Compound  Space group  Case  Method  Result
ZnSr2O3  C2/c  (001) face, 11.8 Å film  r2SCAN+D3(BJ)-ATM  calculated bandgap energy 2.6 eV
Ga2In3Sc3N8  P2/m  neutral missing indium atom (VIn) (site 2 of 2), 32-atom cell  HSE  calculated maximum gap around the Fermi energy 0.951 eV; calculated occupied-unoccupied gap 0.000 eV; maximum site-projected spin moment 0.367 μ_B
HgHI  P1  two-dimensional structure, 2 layers  HSE06+D3  calculated bandgap energy 2.5 eV
Pt4Fe3Ti2  C2/m  (001) face, 23.0 Å film  EAM (force field)  surface energy σ 2.5 J/m2